Calculated properties

tantalum copper nitride (Ta4Cu2N) [Fd-3m] was studied in r²SCAN, where its ω_p equals 2.57 eV, its rms electron group velocity at E_F equals 2.71 ×10⁵ m/s and its resistivity–mean free path product (ρλ) equals 20.9 ×10⁻¹⁶ Ω m².
the Co-Ni-Cu compound CoNi2Cu2 [P-3m1] was studied in r²SCAN, where its ω_p equals 6.95 eV, its rms electron group velocity at E_F equals 5.23 ×10⁵ m/s, its resistivity–mean free path product (ρλ) equals 6.27 ×10⁻¹⁶ Ω m², its minimum plasma energy ħω_p equals 6.07 eV, its max. plasma freq. equals 7.36 eV and its ρλ product along the best axis equals 5.30 ×10⁻¹⁶ Ω m².